{"formula": "clean surface of Al₂O₃ in the amorphous phase", "case": "Al atom (in C2H6Al; bonded to 2 C, and to 2 O of the surface) of reacted AlMe3 (split into C2H6Al (on Al and O) and CH3 (on Al)), adsorbate coverage of 0.90 per nm²", "xc": "HSE06 ΔSCF on r²SCAN+rVV10 geometries", "remark": "its lab check passed, but had no case like this; one small patch, and a learned potential made the glass; its calibration, in a metal, may not carry over; other products may be lower", "core-level Al 2p3/2 binding energy (from the vacuum level of the adsorbate-free surface, calibrated to one measured line) [eV]": 80.00}